We ran G0W0@ωB97X-D3(BJ)//ωB97X-D3(BJ) on gaseous BCl2(NCO) (name: dichloro(isocyanato)borane) (remark: not checked against measurements) and found that its ionisation energy of occupied level 11, counted from the highest, degenerate levels grouped is 21.1 eV, its ionisation energy of occupied level 12, counted from the highest, degenerate levels grouped is 25.8 eV, its ionisation energy of occupied level 13, counted from the highest, degenerate levels grouped is 26.7 eV, its ionisation energy of occupied level 14, counted from the highest, degenerate levels grouped is 30.1 eV and its ionisation energy of occupied level 15, counted from the highest, degenerate levels grouped is 35.1 eV. When gaseous SiH2(NMe2)2 (name: bis(dimethylamino)silane) is calculated with G0W0@ωB97X-D3(BJ)//ωB97X-D3(BJ) (remark: not checked against measurements), the ionisation energy of occupied level 11, counted from the highest, degenerate levels grouped is 20.3 eV, the ionisation energy of occupied level 12, counted from the highest, degenerate levels grouped is 21.0 eV, the ionisation energy of occupied level 13, counted from the highest, degenerate levels grouped is 22.9 eV and the ionisation energy of occupied level 14, counted from the highest, degenerate levels grouped is 27.7 eV.